Calculated properties

[WC] LuInScAlO6 in No. 146 (remark: doubtful: it includes the strain energy of another functional's geometry): energy of formation = -3.0 eV per atom
[GFN1-xTB (tight binding)] GeSi11 in No. 8, (001) in-plane biaxial strain of +3.6% (remark: doubtful: the gap is so narrow that the bands may be inverted): hole mass (harmonic mean over directions) = 0.293 m_e